layered hexagonal AlN constrained to remain unbuckled with Y/(total cations) = 8.33% and the dopants filling entire cation rows along the c direction, Al₄₄Y₄N₄₈ cell at its equilibrium lattice parameters by r2SCAN meta-GGA (remark: the same calculation in HSE06 missed its lab check) => calculated E_gap (counting any defect levels) 3.23 eV
TiO₂/ZrO₂ superlattice (anatase structure, (001) orientation), P21/m symmetry, alternating blocks of 2 and 2 cation planes, mechanically free by DFT (PBEsol) (remark: not checked against measurements) => calculated E_gap 2.65 eV